Hf₄ZrBN₄ in I4/m by PET-MAD-S 1.6 (machine-learned potential) => Debye temperature Θ_D from the average sound velocity 519.8 K
zirconium germanate (ZrGeO₄) in P4/nbm by GGA-PBEsol => Debye temperature Θ_D from the average sound velocity 543.1 K
ordered SrSe₀.₇₅Te₀.₂₅ in Pmmm by r²SCAN => Debye temperature Θ_D from the average sound velocity 254.2 K
Sn2Ge3C in Cm by GGA-PBEsol => Debye temperature Θ_D from the average sound velocity 306.6 K